First-principles data

formula, theory, remark, result
cubic CdS(110)/cubic Cs₂TeCl₆(110) heterointerface, r2SCAN+rVV10 with HSE06 band edges, -, valence-band edge of CdS above that of Cs₂TeCl₆ 0.858 eV; conduction-band edge of CdS above that of Cs₂TeCl₆ -0.221 eV
P-3c1 Mg4Nb2O9(0001) on Fm-3m K2Pt(111), r2SCAN+rVV10 with HSE06 band edges, -, valence-band edge of Mg₄Nb₂O₉ above that of K₂Pt -2.16 eV; conduction-band edge of Mg₄Nb₂O₉ above that of K₂Pt 1.26 eV
chalcopyrite CuInTe₂(103)/hexagonal WS₂(0001) heterointerface, r2SCAN+rVV10 with HSE06 band edges, -, valence-band edge of CuInTe₂ above that of WS₂ 0.600 eV; conduction-band edge of CuInTe₂ above that of WS₂ -0.0723 eV
half-Heusler ZrCoBi(110)/monoclinic Cu₂SnS₃(010) heterointerface, r2SCAN+rVV10 with HSE06 band edges, -, valence-band edge of ZrCoBi above that of Cu₂SnS₃ -0.0498 eV; conduction-band edge of ZrCoBi above that of Cu₂SnS₃ 0.643 eV
X₁-La₂SiO₅(010)/trigonal Mg₄Ta₂O₉(0001) heterointerface, r2SCAN+rVV10 with HSE06 band edges, -, valence-band edge of La₂SiO₅ above that of Mg₄Ta₂O₉ 0.284 eV; conduction-band edge of La₂SiO₅ above that of Mg₄Ta₂O₉ 0.638 eV
R-3m CuInO2(01-12) on Pnma Mg2SiO4(100), r2SCAN+rVV10 with HSE06 band edges, -, valence-band edge of CuInO₂ above that of Mg₂SiO₄ 1.84 eV; conduction-band edge of CuInO₂ above that of Mg₂SiO₄ -3.26 eV
cubic InP(110)/rhombohedral NdAlO₃(11-20) heterointerface, r2SCAN+rVV10 with HSE06 band edges, 4f levels left out, valence-band edge of InP above that of NdAlO₃ 2.71 eV; conduction-band edge of InP above that of NdAlO₃ -1.58 eV
R-3m LiCoO2(0001) on Aea2 Si2CN4(100), r2SCAN+rVV10 with HSE06 band edges, -, valence-band edge of LiCoO₂ above that of Si₂CN₄ 1.66 eV; conduction-band edge of LiCoO₂ above that of Si₂CN₄ 0.149 eV
"hexagonal GaN(11-20)/orthorhombic AlGaN₂(100) [wurtzite (11-20)] heterointerface, lattice match 3", r2SCAN+rVV10 with HSE06 band edges, -, valence-band edge of GaN above that of AlGaN₂ 0.445 eV; conduction-band edge of GaN above that of AlGaN₂ -0.744 eV
cubic PbS(110)/mullite-type Bi₂Al₄O₉(100) heterointerface, r2SCAN+rVV10 with HSE06 band edges, -, valence-band edge of PbS above that of Bi₂Al₄O₉ 2.66 eV; conduction-band edge of PbS above that of Bi₂Al₄O₉ -0.759 eV
rhombohedral ZnPtF₆(01-12)/orthorhombic SrCO₃(101) heterointerface, r2SCAN+rVV10 with HSE06 band edges, -, valence-band edge of ZnPtF₆ above that of SrCO₃ -1.90 eV; conduction-band edge of ZnPtF₆ above that of SrCO₃ -4.04 eV
antifluorite K₂Te(110)/cubic InP(110) heterointerface, r2SCAN+rVV10 with HSE06 band edges, -, valence-band edge of K₂Te above that of InP -0.719 eV; conduction-band edge of K₂Te above that of InP 0.681 eV
cubic Rb₂Te(110)/cubic InP(110) heterointerface, r2SCAN+rVV10 with HSE06 band edges, -, valence-band edge of Rb₂Te above that of InP -0.741 eV; conduction-band edge of Rb₂Te above that of InP 0.398 eV
"monoclinic As₂Te₃(001)/cubic Si(100) heterointerface, lattice match 2", r2SCAN+rVV10 with HSE06 band edges, -, valence-band edge of As₂Te₃ above that of Si 0.394 eV; conduction-band edge of As₂Te₃ above that of Si -0.0565 eV
"Pm-3m CsBr(100) on F-43m ZnTe(100), fit 2", r2SCAN+rVV10 with HSE06 band edges, -, valence-band edge of CsBr above that of ZnTe -2.35 eV; conduction-band edge of CsBr above that of ZnTe 1.19 eV
"rhombohedral SrCN₂(01-12)/cubic Si(110) heterointerface, lattice match 2", r2SCAN+rVV10 with HSE06 band edges, -, valence-band edge of SrCN₂ above that of Si -3.15 eV; conduction-band edge of SrCN₂ above that of Si 0.142 eV